Formula, System, Functional, Result
monoclinic HfO2, nearest-neighbor C_O–H_i pair, HSE06, binding energy (positive if they attract) (C_O(+2) + H_i(+1) → C_O–H_i(+3)) 1.06 eV; binding energy (positive if they attract) (C_O(0) + H_i(+1) → C_O–H_i(+1)) 1.84 eV; binding energy (positive if they attract) (C_O(-2) + H_i(+1) → C_O–H_i(-1)) 1.92 eV; binding energy (positive if they attract) (C_O(-2) + H_i(-1) → C_O–H_i(-3)) -0.19 eV
baddeleyite (ZrO2), nearest-neighbor F_O–Nb_Zr pair, HSE06, binding energy (positive if they attract) (F_O(+1) + Nb_Zr(+1) → F_O–Nb_Zr(+2)) -0.30 eV; binding energy (positive if they attract) (F_O(+1) + Nb_Zr(0) → F_O–Nb_Zr(+1)) 0.01 eV; binding energy (positive if they attract) (F_O(+1) + Nb_Zr(-1) → F_O–Nb_Zr(0)) 0.36 eV